Task: estimate the r²SCAN+rVV10 result for a substrate-free ZrO$_{2}$ film 6 cation layers thick, cut parallel to the (101) plane of the tetragonal P42/nmc crystal (indexed with a = 3.6 Å, b = 3.6 Å, c = 5.2 Å, no adsorbates) (remark: not checked against measurements).
Answer: surface energy per unit area (mean of both faces) 1.46 J m⁻², E − E(bulk monoclinic P21/c) 406.8 meV per cation, ΔE$_{bulk}$ of the parent phase relative to the m-phase (P21/c) 60.9 meV per cation and unsigned vacuum potential jump ΔV$_{vac}$ between opposite faces 0.00 eV

Task: estimate the one-shot HSE06 on r²SCAN+rVV10 orbitals and geometries result for a substrate-free HfO$_{2}$ film with a thickness of 6 cation layers, cut parallel to the (001) plane of the polar Pca21 crystal (polar along c, 1×2 lateral cell, O²⁻ excess on the positive face and equal deficit on the negative face, each 1 per 52 Å²) (remark: not checked against measurements).
Answer: surface energy per unit area (mean of both faces) 1.88 J m⁻², E − E(bulk monoclinic P21/c) 583.0 meV per cation and ΔE$_{bulk}$ of the parent phase relative to the m-phase (P21/c) 71.9 meV per cation

Q: What does LDA on r²SCAN+rVV10 geometries give for a free-standing (100) film of 12 cation layers cut from tetragonal (P42/nmc) Hf0.5Zr0.5O2 (indexed on a 3.6 × 3.6 × 5.2 Å cell, Hf and Zr in alternate planes, bare) (remark: not checked against measurements; it may have no barrier to the lower form; only metastable)?
A: The surface energy per unit area (mean of both faces) is 1.69 J m⁻², the E − E(bulk monoclinic P21/c) is 411.3 meV per cation and the unsigned vacuum potential jump ΔV$_{vac}$ between opposite faces is 0.78 eV.

Q: What does LDA on r²SCAN+rVV10 geometries give for a freestanding (100)-oriented brookite (Pbca) TiO$_{2}$ film 6 cation layers thick (indexed with a = 9.2 Å, b = 5.4 Å, c = 5.1 Å, 1 × (3 O → 2 N) per face per 28 Å² cell) (remark: not checked against measurements)?
A: The surface energy per unit area (mean of both faces, relative to the crystal and free NH3 and H2O at 0 K) is 3.88 J m⁻², the substitution energy relative to the bare film per 3 O replaced with 2 N, with NH$_{3}$ as reactant and H$_{2}$O as product (negative if favourable) is 4.655 eV and the unsigned vacuum potential jump ΔV$_{vac}$ between opposite faces is 0.00 eV.

Q: What does r²SCAN+rVV10//rev-vdW-DF2 give for the (111) surface of RhSi [Pnma] (outer planes as cut: Rh/Si/Rh/Si at depths of 0.0/0.8/1.0/1.1 Å, axes: 5.6 × 3.1 × 6.4 Å) (remark: not checked against measurements)?
A: The surface energy per unit area is 2.23 J m⁻².